{"formula": "monoclinic ZrO2", "sg": "P21/c", "case": "interstitial Zr, charge -1, spin 1/2, about C1 symmetry, nucleus: Zr with 6 O at 2.13 to 2.48 Å and 2 Zr at 2.63 to 2.67 Å, part of the defect, 2.67 Å from the atom with the most spin", "xc": "PBEsol on HSE06 geometries", "remark": "hardly checked against measurements for such a metal; much of the isotropic part may be the PAW potential's error; the isotropic part is numerically unsure by about 3 MHz; the orbital term is left out, and may be large; the isotropic part lacks core polarization", "isotropic ⁹¹Zr hyperfine coupling a [MHz]": -33.6}
{"formula": "ordered Hf0.5Zr0.5O2", "sg": "Pc", "case": "O vacancy, polar orthorhombic phase, Hf and Zr in alternate (001) planes, charge -1, spin 1/2, on the O site with 2 Hf and 2 Zr at a mean 2.19 Å, about C1 symmetry, nucleus: Zr with 6 O at 2.10 to 2.26 Å, 3.33 Å from the atom with the most spin", "xc": "PBEsol on HSE06 geometries", "remark": "hardly checked against measurements for such a metal; much of the isotropic part may be the PAW potential's error; the isotropic part is numerically unsure by about 3 MHz; the orbital term is left out, and may be large; the isotropic part lacks core polarization", "isotropic ⁹¹Zr hyperfine coupling a [MHz]": 18.7}